Computed values

We ran HSE06 hybrid DFT on a Co-on-Ti substitution in antiferrodistortive SrTiO3 (charge -2, spin 3/2, about Ci symmetry, nucleus: Ti with 6 O at 1.81 to 2.05 Å, 3.86 Å from the atom with the most spin, mean of 4 alike) (remark: not checked against measurements; some of the distortion may be the host's own) and found that its ⁴⁷Ti QCC is -19.4 MHz and its EFG asymmetry (V_xx − V_yy)/V_zz is 0.29.
When an Ag-on-Ti substitution in rutile TiO2 (charge 0, spin 1/2, about D2h symmetry, nucleus: Ti with 6 O at 1.92 to 2.02 Å, 2.97 Å from the atom with the most spin, mean of 2 alike) is calculated with r2SCAN on HSE06 geometries (remark: not checked against measurements; this charge is never the stable one), the ⁴⁷Ti QCC is -23.2 MHz.
We ran PBEsol on HSE06 geometries on a Ti-on-Zr substitution next to an O monovacancy in baddeleyite (ZrO2) (charge +1, spin 1/2, on the O site with 3 Zr at a mean 2.09 Å, about C1 symmetry, nucleus: Ti with 6 O at 1.95 to 2.33 Å, part of the defect and with the most spin) (remark: not checked against measurements) and found that its ⁴⁷Ti QCC is -27.8 MHz.
When a C-on-O substitution next to a Ti-on-Hf substitution in ferroelectric orthorhombic HfO2 (charge +1, spin 1/2, on the O site with 3 Hf at a mean 2.10 Å, about C1 symmetry, nucleus: Ti with 6 O at 1.92 to 2.20 Å and 1 C at 1.94 Å, part of the defect, 1.94 Å from the atom with the most spin) is calculated with HSE06 hybrid DFT (remark: not checked against measurements; this charge is never the stable one; the electron may be partly the host's own), the ⁴⁷Ti QCC is -55.4 MHz and the EFG asymmetry (V_xx − V_yy)/V_zz is 0.56.